Computed values

| compound | symmetry | method | result | measured |
|---|---|---|---|---|
| monoclinic potassium dicyanamide (KC<sub>2</sub>N<sub>3</sub>) | #13 | HSE06+D3 | theoretical smallest direct gap 4.61 eV; crystallographic density D<sub>x</sub> 2.27 g/cm³; decomposition energy (negative if stable) 7 meV atom⁻¹ | - |
| Li2BiSbS4 | C2 | HSE06 | theoretical bandgap 0.89 eV | - |
| tetragonal Cd<sub>2</sub>PI | #112 | r2SCAN with spin-orbit coupling | valley splitting at the valence band maximum (r2SCAN) 0.000 meV | - |
| hexagonal BaPtC<sub>3</sub> (barium platinum carbide) | #191 | PBEsol | resistivity of a square wire of width 8 nm at 300 K, including spin-orbit coupling 18.9 uOhm cm | - |
| 8H-zinc sulfide | - | HSE06 | theoretical smallest direct gap 3.39 eV | band gap 3.83 eV (8H) |
| CsGaSe3 | P21/c | r2SCAN+rVV10 | magnetic moment 0.00 μB/atom | - |
| orthorhombic LuFe<sub>2</sub>B<sub>6</sub> (lutetium iron boride) | #71 | r2SCAN | crystallographic density D<sub>x</sub> 7.46 g/cm³; decomposition energy (negative if stable) 40 meV atom⁻¹; cohesive energy 6.08 eV per atom; density of states at the Fermi energy 0.23 per eV per atom | - |
| cubic intermetallic ZrTaTc<sub>2</sub> | #225 | linear response in PBEsol | electron-phonon coupling parameter λ<sub>el</sub>-ph 0.43 | - |